At the r2SCAN on r2SCAN+rVV10 geometries level, a surface Pt atom (bonded to 9 Pt, and to F of the adsorbate; 0.1 Å above the adsorbate-free surface's top heavy atom; one of 2 alike) beside reacted F2 (split into 2 × F (on Pt)) on bare Pt(111) (coverage 0.94 per nm²) (remark: other products may be lower) shows a Q_Bader of Pt (ground state) of 0.32 e and a Pt Bader charge (core-hole state, incl. hole charge) of 0.30 e.